First-principles data

crystal, space group, system, theory, remark, result
Zn4Cd2PbSnTe8, No. 6, -, PET-MAD-S 1.6 (machine-learned potential), -, atomic volume 32.8 Å3/atom
ordered Hf0.5Zr0.5SSe, -, "two-dimensional structure, -1% biaxial strain in its plane", DFT-PBE, -, mean nearest-neighbour distance 2.603 Å; out-of-plane distance between the outermost atoms 3.279 Å; shortest Hf–X distance (X in the first shell) 2.560 Å; longest Hf–neighbour distance in the first coordination sphere 2.684 Å
Zn2NiTi, No. 225, -, DFT (r2SCAN), -, "near-Fermi-level density of states (DOS, window half-width ≈ 0.2 eV) 0.481 states/eV per atom; mean Fermi velocity ⟨vF⟩ 2.979 10⁵ m/s"
AgTi3, No. 223, -, LDA (VWN), "doubtful: the average over energy may be far from the value at the Fermi level itself, and can even change the other way", "near-Fermi-level density of states (DOS, window half-width ≈ 0.2 eV) 1.267 states/eV per atom"
ordered Hg0.25Zn0.75Ba0.5Ca0.5O2, No. 123, -, DFT (r2SCAN), -, calculated E_gap 0.00 eV
ordered GeS0.4Se0.6, No. 12, at 0.5 GPa, MACE-MPA-0 (machine-learned potential), -, atomic volume 21.6 Å3/atom
TaSrP2Cl, No. 46, -, PET-OMAD-S (machine-learned potential), -, formation energy per atom -0.96 eV atom⁻¹
VNb, No. 65, -, MACE-MPA-0 (machine-learned potential), -, formation energy per atom 0.06 eV atom⁻¹
MgCdZn2O4, Pm, +1.6% biaxial strain in the (001) plane, DFT-PBE, -, atomic volume 13.6 Å3/atom
ordered Sn0.5Ge0.5O2, No. 216, -, DFT (r2SCAN), -, me* 0.32 m_e
MnFe3, C2/m, -, PW91, -, magnetic moment per atom 0.00 μB per atom
antifluorite lithium telluride, -, -, DFT-PBEsol, -, calculated smallest valence-to-conduction band gap at the same k-point 3.143 eV
ordered Mg0.75Zn0.25O, No. 123, -3.6% uniaxial strain along [001], rigid-ion Morse (force field), -, ΔE vs. the undeformed cell 11.11 meV per atom; σ_uniaxial (tensile > 0) -11.20 GPa
GeSi2O6, No. 21, "-1.5% biaxial strain in the (001) plane, other dimensions held", PET-OMat-S+D3(BJ) (machine-learned potential), -, ΔE vs. the undeformed cell 4.997 meV per atom; mean biaxial stress (tension positive) -3.695 GPa
TaCs3O8, No. 121, -, PET-OMat-S (machine-learned potential), -, atomic volume 20.0 Å3/atom
zirconium tetrachloride, No. 13, -4.5% uniaxial strain along [010], PBE+D3(BJ), doubtful, orientationally averaged effective hole mass (harmonic average) 1.698 m_e
TiReS4, P-6m2, -, DFT (LDA), -, "near-Fermi-level density of states (DOS, window half-width ≈ 0.2 eV) 0.783 states/eV per atom"
boron nitride, -, "two-dimensional structure, +3% biaxial strain in its plane", DFT (LDA), -, calculated E_gap 4.38 eV
Ni6CoPd, No. 123, -, DFT-PBEsol, -, magnetic moment per atom 0.73 μB per atom
L12 LaSn3, Pm-3m, +0.75% uniaxial strain along [001], PET-MAD-S 1.6 (machine-learned potential), without LO-TO splitting, highest-frequency Γ mode without LO–TO splitting 127 cm-1
ordered Ba0.5Ca0.5Hf0.5Zr0.5O3, No. 82, +0.5% biaxial strain in the (100) plane, DFT (r2SCAN), -, me* 1.19 m_e
hcp Ru, P63/mmc, -1.6% biaxial strain in the (10-10) plane, PW91, -, "near-Fermi-level density of states (DOS, window half-width ≈ 0.2 eV) 0.802 states/eV per atom; mean Fermi velocity ⟨vF⟩ 6.801 10⁵ m/s; ΔE vs. the undeformed cell 14.73 meV per atom; mean biaxial stress (tension positive) -11.39 GPa"
Sn2ZrTiO6, Pmm2, on the lattice of Pb2ZrTiO6, hybrid DFT (HSE06), -, calculated E_gap 2.36 eV
Mo2WNb2, No. 166, -3% biaxial strain in the (0001) plane, DFT-PBEsol, doubtful, ΔE vs. the undeformed cell 31.55 meV per atom
SnNa2TeO6, No. 148, -, DFT-PBEsol, -, formation energy per atom -1.55 eV atom⁻¹
ordered Si0.5Ge0.5, No. 51, -, DFT (r2SCAN), -, atomic volume 21.4 Å3/atom
Cu3Li3NAs, No. 47, -, PET-OMAD-S (machine-learned potential), -, atomic volume 19.6 Å3/atom
ordered In0.5Ga0.5N, No. 156, -, SevenNet-0 (machine-learned potential), -, lowest optical-branch frequency at the BZ center (negative for an imaginary mode) 63.49 cm-1
CuAgNb2, No. 99, -, DFT (LDA), -, formation energy per atom 0.23 eV atom⁻¹
SnBi2Te4, -, sheet, DFT (r2SCAN), -, ionization potential 5.26 eV
Sr3AsBi, No. 221, -, PBEsol+D3(BJ), -, calculated E_gap 0.00 eV
BiTeCl, P63mc, -, DFT (LDA), -, atomic volume 31.1 Å3/atom